First-principles data

r2SCAN+rVV10 gives monoclinic Cd₉O₂S₇ (space group P2₁) a mean atomic volume of 22.7 Å³ per atom. r2SCAN+rVV10 predicts that Fm-3m AgCl(110) on P21/c LaTaO4(100) has a W_sep of 0.987 J/m2, a closest atomic contact across the interface of 2.26 Å and an interface dipole (ID) of 1.26 eV. r2SCAN+rVV10 with HSE06 band edges predicts that P-6m2 WC(10-10) on P42/mnm GeO2(100) (remark: this method failed a lab check: a barrier's change between two metals on one substrate) has an n-type barrier height of 1.46 eV and a p-type barrier height of 2.29 eV. HSE06 with spin–orbit coupling gives the ZnₓCd₁₋ₓSe (x = 0.375)/CdS interface on a (001) Zn₀.₆₂₅Cd₀.₃₇₅Se substrate a CBO (CdS − Zn₀.₃₇₅Cd₀.₆₂₅Se) of -0.121 eV, a VBO (Zn₀.₃₇₅Cd₀.₆₂₅Se − CdS) of 0.622 eV, a theoretical Eg(Zn₀.₃₇₅Cd₀.₆₂₅Se) of 1.60 eV and a theoretical Eg(CdS) of 2.10 eV. r2SCAN+rVV10 with HSE06 band edges gives the orthorhombic PtF₄(100)/trigonal Ba₃MgNb₂O₉(0001) heterointerface a VBO (PtF₄ − Ba₃MgNb₂O₉) of -1.12 eV and a CBO (PtF₄ − Ba₃MgNb₂O₉) of -2.07 eV. r2SCAN+rVV10 gives orthorhombic Ga(100) on top of cubic Li₂O(111) a closest atomic contact across the interface of 2.05 Å and an interface dipole (ID) of 2.21 eV. r2SCAN+rVV10 with HSE06 band edges gives the orthorhombic NdRhO₃(100)/tetragonal CuGaSe₂(110) heterointerface (remark: 4f levels left out) a VBO (NdRhO₃ − CuGaSe₂) of -0.502 eV and a CBO (NdRhO₃ − CuGaSe₂) of 0.397 eV. r²SCAN predicts that rhombohedral TiTaVC₂ (space group R3m) has an E_form of -0.77 eV atom⁻¹. r2SCAN+rVV10 predicts that I4/mmm In(001) on Pna21 ZnSiN2(010) has a closest atomic contact across the interface of 2.19 Å and an interface dipole (ID) of -0.547 eV. r2SCAN+rVV10 with HSE06 band edges predicts that Fe(110) on SnO2-ended BaSnO3(001) (cubic perovskite structure) has an n-type barrier height of -0.496 eV. r2SCAN+rVV10 predicts that P63/mmc Ti(10-11) on Fm-3m MgS(100), fit 2 (remark: this method failed a lab check: work of separation) has a W_sep of 1.67 J/m2. r2SCAN+rVV10 gives Fd-3m YNi2(111) on Fm-3m SrCl2(111) a closest atomic contact across the interface of 2.31 Å and an interface dipole (ID) of 0.892 eV.